Calculated properties

Crystal	System	Functional	Remark	Result
Ga-Zn-O in the amorphous phase (Ga:Zn at. ratio 1:1)	Ga atom (bonded to 4 O; 3.34 Å from the defect) at an O vacancy (charge 0; the missing O was bonded to 2 Ga and 1 Zn; nearest metals Zn at 1.5 Å, Ga at 1.6 Å, Ga at 2.5 Å, Zn at 3.0 Å and Ga at 3.3 Å)	r2SCAN meta-GGA	such values missed their lab check; a learned potential made the glass	⁷¹Ga quadrupole coupling constant (C_Q) -10.9 MHz; electric-field-gradient (EFG) asymmetry η 0.55
amorphous Ga-Zn oxide (Ga:Zn = 1:5)	Ga atom (bonded to 4 O at 1.79 to 1.93 Å), defect-free, quenched sample 7	LAK on r2SCAN geometries	such values missed their lab check; a learned potential made the glass	⁷¹Ga quadrupole coupling constant (C_Q) -22.7 MHz